Compound	Symmetry	Method	Remark	Magnetic moment [μB per atom]
orthorhombic BiFe$_{2}$SbO$_{8}$	Immm	HISS	not the ground state	0.8